Simulation summary

According to DFT-r2SCAN, the Ca-Mg-Pt compound CaMgPt4 (F-43m, #216) has a plasma frequency of 4.81 eV, a rms Fermi velocity of 3.89 ×10⁵ m/s and a resistivity times mean free path of 9.97 ×10⁻¹⁶ Ω m².
At the DFT-r2SCAN level, the Mg-Mo-Ga compound Mg2MoGa3 (Cmcm, #63) shows a plasma frequency of 3.79 eV, a rms Fermi velocity of 6.72 ×10⁵ m/s, a resistivity times mean free path of 24.4 ×10⁻¹⁶ Ω m², a lowest plasma frequency of 3.41 eV, a highest plasma frequency of 4.32 eV and a resistivity times mean free path along best axis of 18.5 ×10⁻¹⁶ Ω m².
At the r2SCAN+rVV10 level, Ag2BrClF (C2/m, #12) shows a plasma frequency of 1.31 eV, a rms Fermi velocity of 2.17 ×10⁵ m/s, a resistivity times mean free path of 68.5 ×10⁻¹⁶ Ω m², a lowest plasma frequency of 0.68 eV, a highest plasma frequency of 1.90 eV and a resistivity times mean free path along best axis of 36.6 ×10⁻¹⁶ Ω m².
According to DFT-r2SCAN, the Pd-Au compound PdAu (C2/m, #12) has a plasma frequency of 5.50 eV, a rms Fermi velocity of 5.97 ×10⁵ m/s, a resistivity times mean free path of 11.8 ×10⁻¹⁶ Ω m², a lowest plasma frequency of 5.04 eV, a highest plasma frequency of 5.78 eV and a resistivity times mean free path along best axis of 9.74 ×10⁻¹⁶ Ω m².
At the DFT-r2SCAN level, the V-W-Mn compound V6W5Mn (Immm, #71) shows a plasma frequency of 5.01 eV, a rms Fermi velocity of 4.89 ×10⁵ m/s, a resistivity times mean free path of 10.3 ×10⁻¹⁶ Ω m², a lowest plasma frequency of 3.42 eV, a highest plasma frequency of 5.99 eV and a resistivity times mean free path along best axis of 7.64 ×10⁻¹⁶ Ω m².
At the DFT-r2SCAN level, scandium hafnium tantalum carbide (Sc2HfTaC4) (P2/m, #10) shows a plasma frequency of 4.89 eV, a rms Fermi velocity of 6.06 ×10⁵ m/s, a resistivity times mean free path of 12.9 ×10⁻¹⁶ Ω m², a lowest plasma frequency of 4.78 eV, a highest plasma frequency of 4.95 eV and a resistivity times mean free path along best axis of 12.6 ×10⁻¹⁶ Ω m².
At the r2SCAN+rVV10 level, Ba2SbSe3 (Immm, #71) shows a plasma frequency of 2.54 eV, a rms Fermi velocity of 6.55 ×10⁵ m/s, a resistivity times mean free path of 52.3 ×10⁻¹⁶ Ω m², a lowest plasma frequency of 0.26 eV, a highest plasma frequency of 3.18 eV and a resistivity times mean free path along best axis of 34.1 ×10⁻¹⁶ Ω m².
According to DFT-r2SCAN, nickel iron telluride (Ni2FeTe2) (P2_1/m, #11) has a plasma frequency of 2.75 eV, a rms Fermi velocity of 3.48 ×10⁵ m/s, a resistivity times mean free path of 24.6 ×10⁻¹⁶ Ω m², a lowest plasma frequency of 2.22 eV, a highest plasma frequency of 3.43 eV and a resistivity times mean free path along best axis of 15.7 ×10⁻¹⁶ Ω m².
According to DFT-r2SCAN, YMg6Hf (Cmmm) has a plasma frequency of 3.33 eV, a rms Fermi velocity of 4.87 ×10⁵ m/s, a resistivity times mean free path of 23.4 ×10⁻¹⁶ Ω m², a lowest plasma frequency of 3.10 eV, a highest plasma frequency of 3.58 eV and a resistivity times mean free path along best axis of 22.4 ×10⁻¹⁶ Ω m².
At the r2SCAN+rVV10 level, La2Pd2Bi (P4/mbm) shows a plasma frequency of 3.22 eV, a rms Fermi velocity of 3.80 ×10⁵ m/s, a resistivity times mean free path of 19.4 ×10⁻¹⁶ Ω m², a lowest plasma frequency of 2.88 eV, a highest plasma frequency of 3.38 eV and a resistivity times mean free path along best axis of 16.9 ×10⁻¹⁶ Ω m².
According to DFT-r2SCAN, magnesium cobalt silicide (MgCoSi) (Pnma, #62) has a plasma frequency of 3.54 eV, a rms Fermi velocity of 3.52 ×10⁵ m/s, a resistivity times mean free path of 14.7 ×10⁻¹⁶ Ω m², a lowest plasma frequency of 3.02 eV, a highest plasma frequency of 4.39 eV and a resistivity times mean free path along best axis of 9.92 ×10⁻¹⁶ Ω m².
At the DFT-r2SCAN level, lithium samarium europium oxide (LiSmEu2O4) (Pnma, #62) shows a plasma frequency of 0.55 eV, a rms Fermi velocity of 1.13 ×10⁵ m/s, a resistivity times mean free path of 282 ×10⁻¹⁶ Ω m², a lowest plasma frequency of 0.39 eV, a highest plasma frequency of 0.71 eV and a resistivity times mean free path along best axis of 151 ×10⁻¹⁶ Ω m².